formula  space group  case  method  remark  result
W  Im-3m  ordered alloy formed by replacing 1 out of every 16 W atoms with Nb, charge-neutral W15Nb cell with Pm-3m symmetry, uniaxial tensile loading along [100], all other stress components relaxed to zero  RPBE  -  true tensile stress (at 1% tensile strain) 3.82 GPa; true tensile stress (at 2.5% tensile strain) 9.13 GPa; true tensile stress (at 5% tensile strain) 16.4 GPa; true tensile stress (at 7.5% tensile strain) 22.1 GPa; true tensile stress (at 10% tensile strain) 25.7 GPa; true tensile stress (at 12.5% tensile strain) 27.1 GPa
BAs  F-43m  under a constant hydrostatic tension of 2 GPa, in tension along [100], other stresses relaxed, stress and strain counted from the hydrostatic state  r2SCAN meta-GGA  -  true tensile stress (at 15% tensile strain) 34.5 GPa; true tensile stress (at 17.5% tensile strain) 38.8 GPa; true tensile stress (at 20% tensile strain) 42.4 GPa; true tensile stress (at 22.5% tensile strain) 45.2 GPa; true tensile stress (at 25% tensile strain) 47.2 GPa; true tensile stress (at 27.5% tensile strain) 48.5 GPa
Ru  P63/mmc  ordered alloy formed by replacing 1 out of every 16 Ru atoms with Te, neutral Ru15Te supercell, space group P-6m2, uniaxial tension along [0001], all other stress components relaxed  RPBE  -  true tensile stress (at 1% tensile strain) 4.11 GPa; true tensile stress (at 2.5% tensile strain) 9.88 GPa; true tensile stress (at 5% tensile strain) 18.3 GPa; true tensile stress (at 7.5% tensile strain) 24.6 GPa; true tensile stress (at 10% tensile strain) 28.5 GPa; true tensile stress (at 11.2% tensile strain) 29.6 GPa
ZrN  Fm-3m  uniaxial tension along [111] superimposed on a constant hydrostatic pressure of 8 GPa, other stress components relaxed, stress and strain relative to the hydrostatic state  RPBE  past the first instability in r2SCAN  true tensile stress (at 37.5% tensile strain) 91.3 GPa; true tensile stress (at 40% tensile strain) 92.8 GPa; true tensile stress (at 42.5% tensile strain) 93.3 GPa; true tensile stress (at 45% tensile strain) 92.5 GPa; true tensile stress (at 47.5% tensile strain) 90.4 GPa
Ge  Fd-3m  ordered alloy formed by replacing 1 out of every 16 Ge atoms with As, neutral Ge15As supercell, space group F-43m, uniaxial tension along [111], all other stress components relaxed  RPBE  -  true tensile stress (at 1% tensile strain) 0.78 GPa; true tensile stress (at 2.5% tensile strain) 2.06 GPa; true tensile stress (at 5% tensile strain) 4.11 GPa; true tensile stress (at 7.5% tensile strain) 5.85 GPa; true tensile stress (at 10% tensile strain) 7.51 GPa; true tensile stress (at 12.5% tensile strain) 8.61 GPa
InP  F-43m  ordered alloy formed by replacing 1 out of every 8 P atoms with Te, neutral In8P7Te supercell, space group F-43m, uniaxial tension along [111], all other stress components relaxed  DFT (PBEsol)  -  true tensile stress (at 1% tensile strain) 0.57 GPa; true tensile stress (at 2.5% tensile strain) 1.60 GPa; true tensile stress (at 5% tensile strain) 3.42 GPa; true tensile stress (at 7.5% tensile strain) 5.29 GPa; true tensile stress (at 10% tensile strain) 7.01 GPa; true tensile stress (at 12.5% tensile strain) 8.46 GPa
Cu  Fm-3m  ordered alloy formed by replacing 1 out of every 16 Cu atoms with Pd, Cu15Pd (neutral, Im-3m), loaded in tension along [110] with the transverse and shear stresses relaxed  DFT (PBEsol)  -  true tensile stress (at 10% tensile strain) 4.90 GPa